Simulation summary

8-layer stack of H-MoTe2 in AbA BcB CaC AbA BcB CaC AbA BcB stacking, atomic planes listed from the bottom, A/B/C for anions and a/b/c for cations
functional: optB86b-vdW
remark: not checked against measurements
mean electrostatic potential at layer 2's atoms minus layer 1's (from the bottom): -46.4 mV
mean electrostatic potential at layer 3's atoms minus layer 2's (from the bottom): -56.6 mV
mean electrostatic potential at layer 4's atoms minus layer 3's (from the bottom): -56.4 mV
mean electrostatic potential at layer 5's atoms minus layer 4's (from the bottom): -56.2 mV
mean electrostatic potential at layer 6's atoms minus layer 5's (from the bottom): -56.2 mV
mean electrostatic potential at layer 7's atoms minus layer 6's (from the bottom): -56.4 mV

oxygen vacancy (V_O) in amorphous indium gallium zinc oxide with In:Ga:Zn = 1:3:6, realization no. 5 of the 154-atom cell, electron chemical potential at the CBM, atomic reference ½O$_2$
functional: HSE06 (relaxed in HSE06)
remark: a learned potential made the glass; not checked against measurements
formation energy at the most stable site (charge +2): 2.60 eV
formation energy at the most stable site (charge 0): 2.50 eV

gas-phase dissociative ionization e⁻ + MoCpCl → MoCl + Cp⁺ + 2 e⁻
functional: CCSD(T)//ωB97X-D3(BJ)
remark: not checked against measurements; a large triples correction
thermochemical threshold energy at 0 K: 12.43 eV

amorphous In-Ga oxide (In:Ga = 1:1), O atom (bonded to 2 In and 1 Ga; 2.71 Å from the defect) at an O vacancy holding one H (charge +1; as H on metal; the missing O was bonded to 1 In and 2 Ga; nearest metals Ga at 1.8 Å, Ga at 2.2 Å, In at 2.5 Å, Ga at 2.8 Å and In at 3.6 Å)
functional: r2SCAN
remark: such values missed their lab check; a learned potential made the glass
quadrupole coupling C_Q of ¹⁷O: 5.28 MHz
field-gradient asymmetry η: 0.53

α-cristobalite SiO2(101) with 4.9 single silanols per nm², O atom (in C10H18HfNO; bonded to C and Hf; accepting an H bond from O) of the adsorbed product of the step O-Hf(C5H5)(NMe2)2* + iPrOH → O-Hf(C5H5)(NMe2)(OiPr)* + HNMe2 (earlier: HfCp(NMe2)3 binds at O-H and loses NMe2 as HNMe2), coverage 0.61 per nm²
functional: r²SCAN ΔSCF on r²SCAN+rVV10 geometries
remark: not checked against measurements; the product may have lower forms
core-level O 1s binding-energy shift (relative to O bonded to H and C in gaseous iPrOH): -1.62 eV
initial-state part of the O 1s shift (relative to O bonded to H and C in gaseous iPrOH): 0.58 eV
final-state (screening) part of the O 1s shift (relative to O bonded to H and C in gaseous iPrOH): -2.20 eV

diamond cubic Si (Fd-3m), interstitial O next to interstitial O, charge 0
functional: r2SCAN
remark: such values missed their lab check; one k-point can split like atoms by about 0.3 eV; the frozen core may make Si's shifts 10 to 20% too large
initial-state Si 2p binding-energy shift from the perfect crystal (mean over 2 atoms 4.0 Å from the defect's centre, the lower in value of 2 sorts there): -0.16 eV
initial-state Si 2p binding-energy shift from the perfect crystal (mean over 2 atoms 4.0 Å from the defect's centre, the higher in value of 2 sorts there): 0.04 eV
initial-state Si 2p binding-energy shift from the perfect crystal (mean over 2 atoms 4.3 Å from the defect's centre): 0.02 eV
initial-state Si 2p binding-energy shift from the perfect crystal (one atom 4.4 Å from the defect's centre): -0.04 eV
initial-state Si 2p binding-energy shift from the perfect crystal (one atom 5.6 Å from the defect's centre): -0.23 eV

Rh$_2$Si (No. 62), (100) face, outer planes as cut: Rh/Rh/Si/Si at depths of 0.0/0.7/1.1/1.4 Å, axes: 5.5 × 3.9 × 7.4 Å
functional: r²SCAN+rVV10//rev-vdW-DF2
remark: not checked against measurements
work function: 4.54 eV

orthorhombic Pca2₁ ZrO$_2$, (111) layer strained biaxially by -1%, no domain walls, long axis as 1 and polarization direction as 3, fluorite taken as the nonpolar reference
functional: LDA
remark: not checked against measurements
piezoelectric constant d33,f of a clamped film (along its normal): -2.45 pm/V

Ge(100)-p(2×2) + 9.4 O/nm², adsorbed on the bare buckled-dimer surface, reaction O(g) → O(surface), surface unit cell of 1.28 nm²
functional: HSE06//r²SCAN+rVV10
remark: r2SCAN+rVV10 missed its lab check on metals; a rebuilt layer, which a real surface needn't reach
mean reaction energy (from zero up to this coverage): -5.35 eV

homogeneous gas-phase protolytic reaction between Rh(CH$_2$CHCH$_2$)$_3$ and N$_2$H$_4$ producing Rh(CH$_2$CHCH$_2$)$_2$(NH$_2$NH) and CH$_3$CHCH$_2$
functional: r²SCAN-D4//ωB97X-D3(BJ)
remark: the same calculation in ωB97M-V missed its lab check on activation energies
activation enthalpy at 298 K (from separated reactants, singlet path): 34.4 kJ/mol

vacancy-compensated Ba-doped Pca2₁ ZrO$_2$, Ba on 3.12% of cation sites and vacancies on 1.56% of O sites, (001) film, -1% biaxial strain, Zr$_{31}$BaO$_{63}$ SQS cell, homogeneous polarization switching with polar and spacer layers interchanged
functional: r²SCAN+rVV10
remark: not checked against measurements
switching barrier: 60.9 meV per formula unit
energy of the reversed state relative to the start, with the dopants left in place: 34.2 meV per formula unit
spontaneous polarization (half the charge switched along c): 52.1 μC/cm²

wurtzite-type AlN with calcium substituted on 16.7% and zirconium on 16.7% of the cation sites, (0001)-oriented film at -2% biaxial strain, single Al$_{32}$Ca$_8$Zr$_8$N$_{48}$ special quasirandom structure
functional: r²SCAN+rVV10
density: 3.748 g/cm³
effective polar phonon frequency (perpendicular to c): 563 cm-1
effective polar phonon frequency (along c): 492 cm-1

gas-phase reaction ZnH(OH) → Zn(OH) + H
functional: a collision-limit estimate on ωB97M-V//PBE0-D3(BJ)
remark: not checked against measurements
log10 of an upper bound on the high-pressure rate constant in s⁻¹ (200 °C): -21.3
log10 of an upper bound on the high-pressure rate constant in s⁻¹ (300 °C): -14.7
log10 of an upper bound on the high-pressure rate constant in s⁻¹ (400 °C): -10.1

initially clean Ir(111) after adsorption of 1.3 S atoms per nm², surface unit cell of 0.76 nm²
functional: rev-vdW-DF2//r²SCAN+rVV10
remark: r2SCAN+rVV10 missed its lab check on level shifts
work function: 5.57 eV
change in work function from the unmodified surface: -0.20 eV

a Ga vacancy near the interface of pseudomorphic Al0.5Ga0.5N on GaN(0001), 6.0 Å into the Al0.5Ga0.5N from interface 2, the N face, (000-1), of GaN against Al0.5Ga0.5N, at a site bonded to 4 N, Fermi level at the VBM of GaN, against α-Ga
functional: HISS
remark: one site in one model; a nearby site is lower; a lower state of another sort isn't counted; a hybrid's energy for a metal is a doubtful reference; not checked against measurements
formation energy (charge -3): 13.95 eV

Al(CH$_3$)$_2$Cl_ads on molybdenum (321)
functional: rev-vdW-DF2
remark: some starts fell apart, so it may be short-lived
shortest bond from adsorbate Al to surface Mo: 2.70 Å
shortest bond from adsorbate C to surface Mo: 2.68 Å
shortest bond from adsorbate Cl to surface Mo: 2.57 Å
Al-C bond length within the adsorbate: 2.02 Å
Al-Cl bond length within the adsorbate: 2.50 Å